DFT results

According to PBEsol, the band of the symmetric Mo-O stretch of O bonded to Mo (one mode per cell) at the reacting site after the step Ge-H* + MoO2Cl2 → Ge-MoO2Cl* + HCl on Ge(111) with each topmost Ge atom capped by a single H (simulation cell of 1.2 nm²) (remark: the product may have lower forms) has a mean bond length ⟨r⟩ of the stretching bonds of 1.691 angstrom. According to r2SCAN+rVV10, the band of the La-O stretch of OH bonded to La (one mode per cell) at the reacting site after the step La-O-H* + HfCl4 → La-O-HfCl3* + HCl (earlier: LaCp3 binds at O-H and loses Cp as CpH, then H2O replaces the grafted group's Cp with OH, releasing CpH (twice)) on hydroxylated α-cristobalite SiO2(101) (single silanols, 4.9 OH/nm²) (simulation cell of 1.6 nm²) (remark: the product may have lower forms) has a mean bond length ⟨r⟩ of the stretching bonds of 2.238 angstrom and a bond-projected interatomic force constant in Cartesian coordinates of 8.7 eV/Å². At the PBEsol level, the band of the N-H stretch of hydrogen-bonded NH2 bonded to Si (one mode per cell) at the reacting site after the step N-HfCl2(NH2)* + NH3 → N-HfCl(NH2)2* + HCl (earlier: HfCl4 binds at N-H and loses Cl as HCl, then NH3 replaces the grafted group's Cl with NH2, releasing HCl) on β-Si3N4(0001) with NH2 and NH coverages of 6.0 and 6.0 nm⁻² (simulation cell of 1.5 nm²) (remark: the product may have lower forms) shows a mean bond length ⟨r⟩ of the stretching bonds of 1.046 angstrom. According to PBEsol, the band of the symmetric Rh-C stretch of C bonded to O and three Rh (mixed with the motion of the slab's own bonds; one mode per cell) at the reacting site after the step Ni(CO)4 → Ni(CO)3* + CO* on clean Rh(111) surface (simulation cell of 1.0 nm²) (remark: the product may have lower forms) has a mean bond length ⟨r⟩ of the stretching bonds of 2.057 angstrom. At the r2SCAN+rVV10 level, the band of the Zn-O stretch of O bonded to two Ga and two Zn (mixed with the Zn-C stretch of CH2 bonded to C and Zn; one mode per cell) at the reacting site after the step O-H* + ZnEt2 → O-ZnEt* + C2H6 on a-InGaZnO4 surface at a coverage of 6.9 OH/nm² (simulation cell of 1.2 nm²) (remark: one small patch, and a learned potential made the glass; the product may have lower forms) shows a mean bond length ⟨r⟩ of the stretching bonds of 1.918 angstrom. At the r2SCAN+rVV10 level, the band of the C-H stretch of CH2 bonded to C and three Ru (the lower in wavenumber of 2 such; one mode per cell) at the reacting site after the step ZnEt* → Zn* + Et* (earlier: ZnEt2 dissociates at its bond to Et) on bare Ru(0001) (1.0 nm² cell) (remark: the product may have lower forms) shows a mean bond length ⟨r⟩ of the stretching bonds of 1.154 angstrom and a bond-projected interatomic force constant in Cartesian coordinates of 17.0 eV/Å². At the PBEsol level, the band of the O-H stretch of OH bonded to Al (one mode per cell) at the reacting site after the step O-H* + MoO2Cl2 → O-MoO2Cl* + HCl on AlN(10-10) surface with each top-layer Al capped by one OH and each top-layer N by one H (simulation cell of 0.9 nm²) (remark: the product may have lower forms) shows a mean bond length ⟨r⟩ of the stretching bonds of 0.971 angstrom. According to r2SCAN+rVV10, the band of the Si-H stretch of SiH bonded to three Si (mixed with the As-H stretch of AsH2 bonded to Si; 3 modes per cell) at the reacting site after the step AsH3(g) → AsH2* + H* (at two bonded surface atoms (bare Si and bare Si)) on otherwise H-covered Si(110) (1.3 nm² cell) (remark: the product may have lower forms) has a mean bond length ⟨r⟩ of the stretching bonds of 1.493 angstrom and a bond-projected interatomic force constant in Cartesian coordinates of 15.9 eV/Å². At the rev-vdW-DF2 level, the band of the Mo-O stretch of O bonded to Mo (one mode per cell) at the reacting site after the step MoO2Cl* → MoO2* + Cl* (earlier: MoO2Cl2 dissociates at its bond to Cl) on bare Ir(111) (1.0 nm² cell) (remark: the product may have lower forms) shows a mean bond length ⟨r⟩ of the stretching bonds of 1.706 angstrom. At the PBEsol level, the band of the In-Cl stretch of Cl bonded to In (one mode per cell) at the reacting site after the step MoO2Cl2 → MoO2Cl* + Cl* on uncovered InP(110) (simulation cell of 1.5 nm²) (remark: the product may have lower forms) shows a mean bond length ⟨r⟩ of the stretching bonds of 2.375 angstrom. At the PBEsol level, the band of the C-H stretch of CH2 bonded to C and three Mo (the lower in wavenumber of 2 such; one mode per cell) at the reacting site after the step Et* → CH2=CH2* + H* (earlier: Et is adsorbed alone) on clean Mo(110) surface (simulation cell of 1.1 nm²) (remark: the product may have lower forms) shows a mean bond length ⟨r⟩ of the stretching bonds of 1.166 angstrom. According to PBEsol, the band of the antisymmetric Ga-O stretch of OH bonded to two Ga (mixed with the Ga-O stretch of OH bonded to Ga; 8 modes per cell) on hydroxylated β-Ga2O3(010) surface with 5.8 terminal and 5.8 bridging OH groups per nm² (simulation cell of 1.4 nm²) has a mean bond length ⟨r⟩ of the stretching bonds of 1.889 angstrom. According to r2SCAN+rVV10, the band of the O-H stretch of hydrogen-bonded OH bonded to two Hf (the lower in wavenumber of 2 such; one mode per cell) at the reacting site after the step N-H* + HfCl4 → N-HfCl3* + HCl on aminated monoclinic HfO2(001), with 3.8 bridging NH2 and 3.8 bridging OH per nm² (1.1 nm² cell) (remark: the product may have lower forms) has a mean bond length ⟨r⟩ of the stretching bonds of 1.011 angstrom, a bond-projected interatomic force constant in Cartesian coordinates of 27.8 eV/Å² and a H···O hydrogen-bond length of 1.58 angstrom. At the PBEsol level, the band of the antisymmetric La-O stretch of O bonded to Hf and three La (one mode per cell) at the reacting site after the step O-HfCl3* + H2O → O-HfCl2(OH)* + HCl (earlier: HfCl4 binds at O-H and loses Cl as HCl) on hydroxylated (0001) surface of hexagonal La2O3 with 10.0 OH groups per square nanometer (simulation cell of 1.2 nm²) (remark: one of several forms of this termination; the product may have lower forms) shows a mean bond length ⟨r⟩ of the stretching bonds of 2.472 angstrom. At the rev-vdW-DF2 level, the band of the Si-H stretch of SiH bonded to two Ge and Si (2 modes per cell) at the reacting site before the step H* + H* → H2(g) (at the two atoms of one dimer (Si-H and Si-H)) on otherwise clean Si0.25Ge0.75(001)-2×1 (simulation cell of 2.5 nm²) shows a mean bond length ⟨r⟩ of the stretching bonds of 1.506 angstrom. At the r2SCAN+rVV10 level, the band of the symmetric Al-F stretch of F bonded to two Al (mixed with the skeletal bend at Al bonded to three F and three O; one mode per cell) on fluorinated α-Al2O3(0001), with 15.3 bridging F per nm² (1.4 nm² cell) shows a mean bond length ⟨r⟩ of the stretching bonds of 1.780 angstrom and a bond-projected interatomic force constant in Cartesian coordinates of 11.1 eV/Å². According to r2SCAN+rVV10, the band of the antisymmetric Zn-O stretch of O bonded to Mo and three Zn (mixed with the antisymmetric Mo-O stretch of O bonded to Mo and three Zn; the higher in wavenumber of 2 such; one mode per cell) at the reacting site after the step MoO2Cl2 → MoO2Cl* + Cl* on uncovered wz-ZnO(10-10) slab (simulation cell of 1.3 nm²) (remark: the product may have lower forms) has a mean bond length ⟨r⟩ of the stretching bonds of 2.036 angstrom and a bond-projected interatomic force constant in Cartesian coordinates of 3.8 eV/Å².